DFT results

With r2SCAN, we obtain for Ga2ZrHf5O2 (No. 38) an average nearest-neighbor distance around Hf (CN = 2) of 2.292 Å.